Calculated properties

Hf2Si2O5N2 with an amorphous structure, reaction Hf-N + HF → Hf-F + H-N of one molecule with one Hf-N bond, at one 2.09 Å bond picked for a low transition state, with the attacked Hf bonded to 3 O and 3 N, and the leaving N to 1 Si and 2 Hf at angles of 111° and 122° to the bond, in the product | r²SCAN+rVV10 (remark: a learned potential made the glass; other bonds change too; the molecule falls apart with no barrier; the attacked bond doesn't fully break) | Bader charge of the attacked Hf 2.63 e | Bader charge of the leaving N -1.78 e | Bader charge of the molecule's F -0.75 e | Bader charge of the transferred H 0.43 e